Simulation summary

## Ge₂₂Si₁₉Se₂₉.₅S₂₉.₅ glass
r2SCAN+D3 results
remark: a learned potential made the glass
formation energy per atom: -0.362 eV per atom

## amorphous Sb24Ge11.5S41.3Se23.2
r2SCAN+D3 results
remark: a learned potential made the glass
formation energy per atom: -0.209 eV per atom

## Si₀.₄₃Ta₀.₃₇La₀.₂O₁.₀₄₂N₀.₆₉₅ glass
DFT (r2SCAN) results
remark: a learned potential made the glass
formation energy per atom: -2.275 eV per atom

## Ga₇Ge₉Sb₂₂S₆₂ glass
r2SCAN+D3 results
remark: a learned potential made the glass
formation energy per atom: -0.334 eV per atom

## 42.8SiO₂·41.6MgO·15.6Al₂O₃ glass
DFT (r2SCAN) results
remark: a learned potential made the glass
formation energy per atom: -2.976 eV per atom

## Ta₀.₄₅Si₀.₃₅La₀.₂O₁.₀₆₂N₀.₇₀₈ glass
DFT (r2SCAN) results
remark: a learned potential made the glass
formation energy per atom: -2.28 eV per atom

## 35Al₂O₃·35La₂O₃·30Ta₂O₅ glass
DFT (r2SCAN) results
remark: a learned potential made the glass
formation energy per atom: -3.33 eV per atom

## 30.2La₂O₃·56.1SiO₂·13.7Al₂O₃ glass
DFT (r2SCAN) results
remark: a learned potential made the glass
formation energy per atom: -3.327 eV per atom

## As₂₀S₈₀ glass
r2SCAN+D3 results
remark: a learned potential made the glass
formation energy per atom: 0.0196 eV per atom

## amorphous Ge24S76
r2SCAN+D3 results
remark: a learned potential made the glass
formation energy per atom: -0.185 eV per atom

## Ge₂₂As₁₉S₅₉ glass
r2SCAN+D3 results
remark: a learned potential made the glass
formation energy per atom: -0.191 eV per atom

## Ge₁₉As₃₁S₅₀ glass
r2SCAN+D3 results
remark: a learned potential made the glass
formation energy per atom: -0.135 eV per atom